Q: What does PBE0-D3(BJ)//ωB97X-D3(BJ) give for the gas-phase dissociative electron attachment e⁻ + TaMeCl4 → TaMeCl3⁻ + Cl (remark: not checked against measurements; a ground state's spin is unsure)?
A: The thermochemical threshold energy at 0 K is 2.49 eV.

Task: estimate the r2SCAN-D4//PBE0-D3(BJ) result for the gas-phase reaction CdMe → Cd + Me.
Answer: bond dissociation enthalpy at 298 K 48.5 kJ/mol

Q: What does r2SCAN ΔSCF on r2SCAN+rVV10 geometries give for a C atom (in C6H7; bonded to H and 2 C, and to Ti of the surface; one of 4 alike) of reacted Pt(MeCp)Me3 (split into C3H9Pt (on Si and Ti) and C6H7 (on Ti)) on bare TiSi<sub>2</sub> (001) substrate (C54 phase) (coverage 0.64 per nm²) (remark: not checked against measurements; the thin slab distorts; the surface is metastable, as it has a lower form; other products may be lower)?
A: The core-level C 1s binding-energy shift (relative to C bonded to H, 2 C and Pt in gaseous Pt(MeCp)Me3, 1.41, 1.43 and 2.33 Å from its heavy neighbours, after adding the adsorbate-free surface's work function) is -2.09 eV, the initial-state part of the C 1s shift (relative to C bonded to H, 2 C and Pt in gaseous Pt(MeCp)Me3, 1.41, 1.43 and 2.33 Å from its heavy neighbours, after adding the adsorbate-free surface's work function) is -0.02 eV and the final-state (screening) part of the C 1s shift (relative to C bonded to H, 2 C and Pt in gaseous Pt(MeCp)Me3, 1.41, 1.43 and 2.33 Å from its heavy neighbours, after adding the adsorbate-free surface's work function) is -2.07 eV.

Q: What does ωB97M-V//r2SCAN+rVV10 give for the reaction Sn* + 4 F* + HNMe2(g) → Sn vacancy + SnF3(NMe2)(g) + HF(g) at a top Sn atom (originally bonded to 6 F) on SnF4(001) (1.65 nm² cell) (remark: r2SCAN+rVV10 missed its lab check on which materials etch)?
A: The overall reaction energy per atom removed is 4.58 eV.

Q: What does r2SCAN+rVV10 give for the reaction Si-N + H2 → Si-H + H-N of one molecule with one Si-N bond in Si<sub>40</sub>O<sub>40</sub>N<sub>18</sub>C<sub>10</sub>H<sub>14</sub> model of amorphous SiOCN with 11 at.% hydrogen (at one 1.73 Å bond picked as typical, with the attacked Si bonded to 2 O, 1 N and 1 C, and the leaving N to 3 Si at angles of 116° and 118° to the bond) (remark: the glass is a bond-switching model; the attacked bond doesn't fully break)?
A: The zero-point correction to the transition-state energy (relative to the free gas and the empty glass) is 0.14 eV and the zero-point correction to the reaction energy (from the free gas and the empty glass) is 0.30 eV.

Task: estimate the DFT (PBEsol) result for antipolar Pbca-Hf<sub>0.5</sub>Zr<sub>0.5</sub>O<sub>2</sub> with 6.25% of the host cations replaced by titanium (clamped to the polar phase's (111) plane at +2% biaxial strain, in its own lowest orientation, one quasi-random Hf15Zr15Ti2O64 cell) (remark: not checked against measurements).
Answer: energy relative to the polar Pca21 film 5.4 meV per formula unit

Task: estimate the r2SCAN meta-GGA result for an O atom (bonded to 2 Ga and 1 Zn; 3.03 Å from the defect) at interstitial H (charge -1; as H on metal; nearest metals In at 1.7 Å, Ga at 2.8 Å, Ga at 3.5 Å and Zn at 3.7 Å) in a-InGaZnO<sub>4</sub> at a low density of 4.75 g/cm³ (remark: such values missed their lab check; a learned potential made the glass; usually not the lowest form at this charge).
Answer: quadrupole coupling C_Q of ¹⁷O 5.91 MHz and field-gradient asymmetry η 0.87

Q: What does r2SCAN meta-GGA give for migration of the Co interstitial in alpha-alumina (path: the lowest for long-range travel within one plane, charge +1) (remark: the supercell may bias an open shell's anisotropy; not checked against measurements)?
A: The slope of the migration barrier with tensile biaxial strain in the (001) plane is -74 meV/%, the slope of the migration barrier with tensile strain under uniaxial stress along [100] (minimum over orientations) is -83 meV/% and the slope of the migration barrier with tensile strain under uniaxial stress along [100] (maximum over orientations) is 11 meV/%.

Task: estimate the ωB97X-D3(BJ) result for gaseous SiH3(NH2)⁺ (doublet, cation of: aminosilane).
Answer: zero-point energy 1.337 eV, lowest harmonic wavenumber 110 cm-1 and highest harmonic wavenumber 3544 cm-1

Task: estimate the r2SCAN meta-GGA result for Sb on Zr's site in monoclinic ZrO2 [P21/c] (charge +1).
Answer: Bader charge of O (mean over 5 atoms 2.0 Å from the defect's centre) -1.30 e, Bader charge of O (one atom 2.1 Å from the defect's centre) -1.34 e, Bader charge of O (one atom 2.6 Å from the defect's centre) -1.32 e, Bader charge of Zr (one atom 3.3 Å from the defect's centre) 2.66 e, Bader charge of Zr (one atom 3.4 Å from the defect's centre) 2.67 e and Bader charge of Zr (mean over 2 atoms 3.5 Å from the defect's centre) 2.66 e

Q: What does r2SCAN meta-GGA give for B2 RuGa [Pm-3m] (remark: not checked against measurements)?
A: The share of the Fermi surface area (closed hole pockets) is 70 % and the share of the Fermi surface area (open sheets) is 30 %.

Task: estimate the rev-vdW-DF2 result for the band of the rock of SiH2 bonded to two Si (mixed with the rock of GeH2 bonded to two Si; one mode per cell) at the reacting site before the step H* + H* → H2(g) (with both atoms from the first of two neighbouring top atoms that aren't dimerised (SiH-H and GeH-H); each site atom also has an outer H) on H-terminated Si(001)-(2×1) (2.4 nm² cell) (remark: not checked against measurements; less sure, as it couples to atoms that were held).
Answer: infrared intensity (per cell, field normal to the surface) 0.1 km/mol

Q: What does LAK on r2SCAN geometries give for an O atom (neighbours Ga at 1.87 Å (which has 5 O), Zn at 1.94 Å (4 O), Zn at 2.02 Å (5 O), Zn at 2.33 Å (5 O); 2.52 Å from the defect) at interstitial H (charge 0; as H on metal; nearest metals Zn at 1.8 Å, Zn at 1.8 Å, Zn at 2.1 Å, Zn at 2.4 Å and Ga at 3.0 Å) in amorphous In-Ga-Zn oxide (In:Ga:Zn = 1:3:6) (remark: a learned potential made the glass; the structure isn't a minimum in HSE06; this form is never the stable one in HSE06)?
A: The net s spin on the atom (in its PAW sphere) is 0.002 electrons and the net p spin on the atom (in its PAW sphere) is 0.087 electrons.

Q: What does DFT-LDA give for HfO<sub>2</sub> in the polar orthorhombic (Pca2₁) phase with anion-site N (3.12%) and compensating vacancies on 1.56% of the O sites (stress-free, Hf32O61N2 cell)?
A: The mean static permittivity (at fixed strain) is 21.0, the static permittivity along the long axis a (at fixed strain) is 19.1, the static permittivity along b (at fixed strain) is 22.6 and the static permittivity along the polar axis c (at fixed strain) is 21.3.

Task: estimate the TASK result for interstitial H near the interface of pseudomorphic Al0.25Ga0.75N on GaN(0001) (2.5 Å into the GaN from interface 2, the N face, (000-1), of GaN against Al0.25Ga0.75N, bonded to 1 N at charge +1, bonded to 3 Ga at charge -1) (remark: one site in one model; the same calculation in HSE06 missed its lab check).
Answer: effective correlation energy U (charge 0) -1.93 eV

Task: estimate the HSE06 hybrid DFT result for a Mg-for-Hf substitution in ordered Hf<sub>0.5</sub>Zr<sub>0.5</sub>O<sub>2</sub> [P-1] (an ordered alloy) (remark: this charge state isn't settled).
Answer: distance from the Mg atom to its nearest neighbour, O (charge +2) 1.99 Å, displacement of the Mg atom from the lattice site (charge +2) 0.35 Å, distance from the Mg atom to its nearest neighbour, O (charge +1) 2.03 Å, displacement of the Mg atom from the lattice site (charge +1) 0.44 Å, distance from the Mg atom to its nearest neighbour, O (charge 0) 2.04 Å and displacement of the Mg atom from the lattice site (charge 0) 0.24 Å

Task: estimate the r2SCAN meta-GGA result for ZrO<sub>2</sub> (polar orthorhombic, No. 29) doped with Y and Ta on 6.25% and 6.25% of the cation sites respectively ((001) film at +2% biaxial strain, one quasi-random Zr28Y2Ta2O64 cell, uniform polarization reversal with oxygen crossing the cation planes, through Pbcm) (remark: the same calculation in r2SCAN+rVV10 missed its lab check; real films switch at far lower fields).
Answer: intrinsic coercive field from the path's steepest slope (forward) 14.9 MV/cm and intrinsic coercive field from the path's steepest slope (backward) 14.9 MV/cm

Q: What does scalar-relativistic r2SCAN give for the isolated neutral Ca–Cd diatomic system (lowest electronic state found)?
A: The highest occupied orbital energy (0.25 Å apart) is -3.86 eV, the highest occupied orbital energy (0.3 Å apart) is -5.10 eV, the highest occupied orbital energy (0.35 Å apart) is -6.07 eV, the highest occupied orbital energy (0.4 Å apart) is -3.30 eV, the highest occupied orbital energy (0.45 Å apart) is -1.12 eV and the highest occupied orbital energy (0.5 Å apart) is -3.32 eV.

Q: What does CCSD(T)//ωB97X-D3(BJ) give for the gas-phase dissociative electron attachment e⁻ + GeI3 → GeI2 + I⁻ (remark: not checked against measurements)?
A: The thermochemical threshold energy at 0 K is -1.95 eV.

Task: estimate the r2SCAN meta-GGA result for Si on Al's site in zinc-blende AlP [F-43m].
Answer: unpaired electrons (charge +1) 0.0 and unpaired electrons (charge 0) 1

Task: estimate the ωB97M-V/C-PCM//B3LYP-D4 result for the aqueous cleavage of the Si-O bond of Si(OH)3-OH by acetic acid (3 further explicit waters, etchant at 1 mol/L, associative path) (remark: this method missed its lab check).
Answer: Gibbs energy barrier at 25 °C (largest rise from the reactants or any minimum reached first) 68.1 kJ/mol and log10 of the Eyring rate per bond in s⁻¹ (25 °C, 1 mol/L of etchant) 0.9

Task: estimate the scalar-relativistic LDA result for the isolated neutral Si–Lu diatomic system (lowest electronic state found, spin-unrestricted) (remark: unlike r2SCAN's).
Answer: net number of unpaired spins (0.6 Å apart) 1 and net number of unpaired spins (0.7 Å apart) 1

Q: What does a mean-field microkinetic model on r2SCAN+rVV10//rev-vdW-DF2 (worse than guessing on published processes) give for thermal ALD of RhSi on Si-terminated MnP-type RhSi(011) (b < a < c) using RhCl3 followed by SiH4 (doses: 10 Pa for 2 s then 100 Pa for 10 s, with 5 s purges) (remark: this model missed its lab check; growth from the precursor alone may be false; some by-products' volatility is assumed; saturation is unsure, as dense layers rebuild the surface; unlimited, CVD-like growth from an endless supply of gas; the amount may depend on the film's assumed reach)?
A: The net Rh growth per cycle (300 °C) is 38 atoms/nm² and the net Si growth per cycle (300 °C) is 51 atoms/nm².

Q: What does r2SCAN meta-GGA give for an H on metal at an O vacancy holding one H (charge -1; with two electrons trapped on metals) in amorphous indium gallium zinc oxide with an atomic ratio of In:Ga:Zn = 2:3:1 (remark: such values missed their lab check, which had only other elements; a learned potential made the glass; most sites may ionize in a larger cell; some sites include a lasting rearrangement of the glass; most sites are probably less stable than at charge +1)?
A: The size of the quadrupole coupling C_Q of ²H (mean over 6 sites) is 0.088 MHz, the size of the quadrupole coupling C_Q of ²H (lowest of 6 sites) is 0.070 MHz, the size of the quadrupole coupling C_Q of ²H (highest of 6 sites) is 0.110 MHz and the scatter (1σ) of the size of the quadrupole coupling C_Q of ²H (over 6 sites) is 0.015 MHz.

Task: estimate the optB88-vdW//rev-vdW-DF2 result for RuO<sub>3</sub>* → RuO<sub>2</sub>* + O* on Ru(0001) precovered with 5.9 N/nm² (1.02 nm² cell) (remark: the same calculation in rev-vdW-DF2 missed its lab check on clean surfaces' barriers).
Answer: activation barrier from the adsorbed reactant 0.19 eV, reverse activation barrier from the separately adsorbed products 0.56 eV and energy of the transition state less that on the clean surface, both relative to the gas 1.22 eV

Q: What does B2GP-PLYP-D3(BJ)//ωB97X-D3(BJ) give for gaseous SnMe3(CH2tBu) (name: trimethyl(neopentyl)tin) (remark: not checked against measurements)?
A: The vertical ionization energy is 8.98 eV and the adiabatic ionization energy is 8.07 eV.

Q: What does r2SCAN+rVV10 give for the reaction SiH4(g) + H* → SiH3* + H2(g) (exchange with a surface group; the molecule's Si atom gives one of its own H atoms to the leaving group, and takes the surface's) at a surface Si atom on H-covered 4H-SiC(0001) (0.98 nm² cell) (remark: the saddle covers only part of the step)?
A: The Si-Si distance at the transition state (a bond that the reaction forms) is 4.25 Å, the Si-H distance at the transition state (a bond that the reaction forms) is 2.79 Å, the H-H distance at the transition state (a bond that the reaction forms) is 1.14 Å, the Si-H distance at the transition state (a bond that the reaction breaks, shortest of 3) is 1.49 Å, the Si-H distance at the transition state (a bond that the reaction breaks, longest of 3) is 1.64 Å and the lower bound on the transition state's imaginary frequency is 1029 cm-1.

Task: estimate the PBE0-D3(BJ)/SMD//B3LYP-D4 result for the aqueous cleavage of the Si-O bond of Si(OSiH3)2(SiH3)-OSiH3 (a cluster model of silicon's native oxide) by HF2⁻ (3 further explicit waters, etchant at 1 mol/L, associative path) (remark: this method missed its lab check).
Answer: Gibbs energy barrier at 25 °C (largest rise from the reactants or any minimum reached first) 61.1 kJ/mol and log10 of the Eyring rate per bond in s⁻¹ (25 °C, 1 mol/L of etchant) 2.1

Q: What does harmonic transition-state theory on rev-vdW-DF2 give for the reaction HCHO* → CH2* + O* on Ir(111) precovered with 13.6 F per nm² (1.03 nm² cell) (remark: this method missed its lab check on clean surfaces' barriers; the barrier may be too high, as the path starts above the reactants' lowest state)?
A: The log10 of the forward rate constant in s⁻¹ (200 °C) is -3.4, the log10 of the forward rate constant in s⁻¹ (300 °C) is -0.7, the log10 of the forward rate constant in s⁻¹ (400 °C) is 1.3 and the log10 of the backward rate constant in s⁻¹ (300 °C, per site at unit coverages) is 11.3.

Q: What does r2SCAN on r2SCAN+rVV10 geometries give for a C atom (bonded to 3 H and C) of intact adsorbed BuOH on adsorbate-free W(110) (coverage 0.88 per nm²)?
A: The Bader charge of C (ground state) is 0.01 e.

Q: What does rev-vdW-DF2 give for CH3C(CH3)O adsorbed on Al-terminated Al3Ti(110)?
A: The shortest bond from adsorbate C to surface Al is 2.01 Å, the shortest bond from adsorbate O to surface Al is 1.81 Å, the shortest bond from adsorbate O to surface Ti is 2.20 Å, the longest C-C bond length within the adsorbate is 1.52 Å and the C-O bond length within the adsorbate is 1.51 Å.

Q: What does transition-state theory on r2SCAN+rVV10 give for tricarbonyl(trimethylenemethane)ruthenium adsorbed on a full inhibitor layer of butyl(dimethylamino)dimethylsilane (bound by SiMe2(nBu)(NMe2) + H* → SiC6H15* + C2H7N; 2.1 per nm²), less one molecule per cell, on amorphous SiO<sub>2</sub> film surface with an areal OH density of 4.1/nm² (1.45 nm² cell) (remark: not checked against measurements; one patch of a glass that a learned potential made; the slab has a lower form; with estimated vibrations)?
A: The Arrhenius activation energy of molecular desorption (250 °C) is 0.57 eV, the log10 of the prefactor of molecular desorption in s⁻¹ (250 °C) is 17.6, the log10 of the rate constant of molecular desorption in s⁻¹ (150 °C) is 10.8, the log10 of the rate constant of molecular desorption in s⁻¹ (250 °C) is 12.1 and the log10 of the rate constant of molecular desorption in s⁻¹ (350 °C) is 13.0.